Simulation summary

* HfRhCuZn (F-43m, no. 216), Nb_Hf, 1 in every 8 substituted: r²SCAN+D3(BJ)+SOC density of states within about 0.4 eV of the Fermi energy 0.609 states/eV per atom